Calculated properties

surface-fluorinated (-111)-oriented monoclinic HfO2 (fluorine areal density 18.3 nm⁻²), surface Hf atom (bonded to 3 O and 4 F, and to O of the adsorbate; 2.1 Å below the adsorbate-free surface's top heavy atom) beside intact adsorbed EtCOOH, surface concentration Γ = 0.76 nm⁻²
functional: r²SCAN on r²SCAN+rVV10 geometries
remark: the surface is metastable, as it has a lower form; a bond of the surface opens
Bader charge on Hf in the ground state: 2.75 e
Bader charge of Hf with the core hole (hole charge included): 2.92 e